Computed values

1. LaNi2In in P63/mmc, (10-10) surface, 11.5 Å film: GAM (remark: doubtful: it includes the strain energy of another functional's geometry) surface energy per unit area 1.3 J m-2
2. La3Ir7Rh2 in C2/m, point defect Pd_Rh, 1 in every 6 substituted: r2SCAN substitution energy -0.1 eV
3. Ga2Al4N3P3 in P3m1, point defect Va_Ga^0 (3-fold site), simulation box of 48 atoms: PBEsol+D3(BJ) (remark: doubtful: the moment doesn't fit the electron count, so bands are partly filled on this k-mesh) M_tot per cell 1.83 μ_B, maximum local spin moment 0.400 μ_B
4. La2Rh2Ga in Cmce, (110)-oriented surface, d_slab = 7.6 Å: HSE06 (remark: doubtful: it includes the strain energy of another functional's geometry) surface energy per unit area 1.1 J m-2
5. Hf2ZnSi in P21/m, (100)-oriented surface, d_slab = 9.9 Å: r2SCAN mean density of states in a window of roughly ±0.2 eV centred on EF 0.721 states/eV per atom
6. Hf2TiTe6 in C2/m, isolated sheet, 1-layer-thick film: r2SCAN+D3(BJ) formation energy -0.8 eV/atom
7. chalcopyrite AgAlSe2, point defect P_Se, 1 in every 16 substituted: BLYP (remark: doubtful: it includes the strain energy of another functional's geometry) substitution energy 1.5 eV
8. Mg5Pt4Zn4 in P-1, neutral Pt vacancy, 26-atom cell, from the pure elements: PBEsol defect formation energy 1.7 eV
9. CaPt2GaSi in P4/nmm, (100)-oriented surface, d_slab = 8.3 Å: rev-vdW-DF2 vacuum work function 4.1 eV
10. Li2Sb in P31c, Cd substituting for Li (13-fold site), 1 in 36: LDA theoretical electronic gap between occupied and empty levels 0.000 eV
11. Mg4La2PdAu in Amm2, Cu substituting for Au, 1 in 4: r2SCAN mean density of states in a window of roughly ±0.4 eV centred on EF 0.570 states/eV per atom
12. Y2ScZn in P4mm, (110) surface, 7.3 Å film: PET-OMAD-S (machine-learned potential) surface energy per unit area 0.9 J m-2
13. YSc3Ni4 in R-3m, point defect Va_Y^0, simulation box of 32 atoms: LDA mean density of states in a window of roughly ±0.4 eV centred on EF 0.694 states/eV per atom
14. LuH2O2Cl in P21/m, (010)-oriented surface, d_slab = 3.5 Å: PBEsol ionisation energy 6.7 eV
15. NaGaGeO4 in I-4, point defect Sn_Ga, 1 in every 5 substituted: r2SCAN substitution energy 2.9 eV
16. Hf3ZrMn2GaSb2 in Amm2: PBEsol (remark: not the ground state) incompressibility 100 GPa
17. Zr3Au in P4/mmm, (110)-oriented surface, d_slab = 6.8 Å: HSE06 vacuum work function 3.8 eV
18. FeCo8 in I4/mmm, (100)-oriented surface, d_slab = 7.4 Å: r2SCAN vacuum work function 4.4 eV
19. MnFeGe in Pmmn, (010) surface, 7.5 Å film: PBEsol+SOC mean density of states in a window of roughly ±0.2 eV centred on EF 0.983 states/eV per atom, maximum local spin moment 3.611 μ_B, largest magnitude of the atomic orbital moment μL 0.077 μ_B
20. NbS2 in R-3m: r2SCAN+rVV10 mean density of states in a window of roughly ±0.2 eV centred on EF 0.605 states/eV per atom, Fermi-surface average of vF 4.467 10⁵ m/s
21. ScCu4Al in F-43m, neutral Sc-on-Cu antisite, 24-atom cell: HSE06 mean density of states in a window of roughly ±0.4 eV centred on EF 0.319 states/eV per atom
22. V4MnIr5 in P4/mmm, point defect Ta_V (site 2 of 2), x_Ta = 12.5%: PBEsol (remark: doubtful) M_tot per cell 2.773 μ_B, maximum local spin moment 1.478 μ_B
23. NaAg3S2 in Fd-3m, point defect Ag_Na^0, simulation box of 24 atoms: evGW@r2SCAN theoretical largest energy gap near the Fermi level 0.942 eV, theoretical electronic gap between occupied and empty levels 0.942 eV
24. Rb4CdCl6 in R-3c, K substituting for Rb (8-fold site), 1 in 16: r2SCAN substitution energy 0.1 eV
25. Sc2CoAl4Ge2 in I4/mmm, point defect Cu_Ge, 1 in every 8 substituted: r2SCAN+rVV10 mean density of states in a window of roughly ±0.4 eV centred on EF 0.337 states/eV per atom
26. RuIn2 in P4/mmm, point defect Va_Ru^0, In-rich case, periodic cell with 24 atoms: AM05 (remark: doubtful: it includes the strain energy of another functional's geometry) defect formation energy 0.3 eV
27. Li2CaBr4 in C2/m, point defect S_Br (3-fold site), 1 in every 20 substituted: HSE06 theoretical largest energy gap near the Fermi level 3.293 eV, theoretical electronic gap between occupied and empty levels 2.394 eV, M_tot per cell 1 μ_B, maximum local spin moment 0.654 μ_B
28. RhTeS2 in R-3m, (11-20) surface, 8.8 Å film: HSE06 theoretical bandgap 0.0 eV
29. Co3CuS8 in R-3, point defect Se_S (next to 3 Co and 1 S), 1 in every 16 substituted: MS-B86bl (remark: doubtful: it includes the strain energy of another functional's geometry) substitution energy 0.0 eV
30. Ru6Cu2IrCo6 in Cm: PBEsol (remark: not the ground state) V/N 12 Å³ per atom
31. Cd5B3O9Cl in Cm, neutral B vacancy (site 1 of 2), 36-atom cell, from the pure elements: HSE06 (remark: doubtful: it includes the strain energy of another functional's geometry) defect formation energy 10.7 eV
32. Ni4AgAl5 in P4/mmm, point defect Va_Ag^0, relative to the pure elements, supercell of 40 atoms: MS0 (remark: doubtful: it includes the strain energy of another functional's geometry) defect formation energy 0.8 eV